DFT results

According to B3LYP-D4/C-PCM with no outer waters, [PtCl(H2O)3]⁺(aq) (square planar, singlet) has a r(Pt–Cl) of 2.290 Å, a shortest Pt–O(water) distance of 2.044 Å and a longest Pt–OH2 bond length of 2.101 Å.
At the B3LYP-D4/C-PCM with no outer waters level, [PtCl(OH)3(H2O)2] in aqueous solution (octahedral, singlet) shows a r(Pt–Cl) of 2.374 Å, a smallest Pt–O bond length to a hydroxido ligand of 1.960 Å, a largest Pt–O(hydroxido) bond distance of 1.993 Å and a distance between platinum and the coordinated water oxygen of 2.114 Å.